First-principles data

ZrTaBC(010) slab in Cmcm, orthorhombic, slab: large | BEEF-vdW, on RPBE's structures | BEEF-vdW-computed energy of adsorption for CO -1.56 eV
Hf12Re5Os4Ag5(100) slab in P4/m, tetragonal | BEEF-vdW, on RPBE's structures | BEEF-vdW-computed energy of adsorption for CO -2.79 eV